When double perovskite Ca2TiSiO6 (+3% biaxial strain in the (001) plane) is calculated with DFT (r2SCAN) (remark: doubtful), the m_h* (harmonic average over directions) is 1.109 m_0. When NaBaZrBiO6 (space group P4/nmm) (-0.5% uniaxial strain along [110]) is calculated with DFT (PBE) (remark: doubtful), the m_h* (harmonic average over directions) is 1.469 m_0. We ran PBE+D4+SOC on CdZnTe2 (space group P-4m2) and found that its m_h* (harmonic average over directions) is 0.121 m_0. When Zn2HfSiO6 (space group R3) is calculated with DFT (PBE), the m_h* (harmonic average over directions) is 2.940 m_0. When SnGe2SiO8 (space group C2/m) (+0.5% biaxial strain in the (001) plane) is calculated with DFT (r2SCAN), the m_h* (harmonic average over directions) is 1.395 m_0, the E(ε) − E(0) is 0.531 meV/atom and the mean in-plane normal stress in the tension-positive convention is 2.159 GPa. We ran r2SCAN+D3(BJ) on AlB3N4 (space group P-6m2) (at 2 GPa) and found that its m_h* (harmonic average over directions) is 1.263 m_0. When Al2PAs (space group R3m) (at 4 GPa) is calculated with DFT (PBEsol), the m_h* (harmonic average over directions) is 0.291 m_0. We ran DFT (PBEsol) on 3C-GaP and found that its m_h* (harmonic average over directions) is 0.207 m_0. As measured, GaP (F-43m) has a hole mass of 0.5 m_e (mean value).